Computed values

At the SevenNet-l3i5 (machine-learned potential) level, the point defect Sn_Si (next to 4 Si and 4 Ti) in Ti3WSi8 [Pm, No. 6] (1 in 32) shows a substitution energy of 1.15 eV.
According to r2SCAN, the point defect As_Te (site 2 of 2) in Cd5S2SeTe2 [Cm, No. 8] (1 in 6) has a substitution energy of 1.33 eV.
At the PBEsol level, Hg substituting for Pb in rock-salt PbTe [Fm-3m] (1 in 16) (remark: doubtful: it includes the strain energy of another functional's geometry) shows a substitution energy of 1.03 eV.
According to PET-OMat-S+D3(BJ) (machine-learned potential), the point defect Sn_In in InGaAl2P4 [Pm, No. 6] (1 in 4) has a substitution energy of 0.36 eV.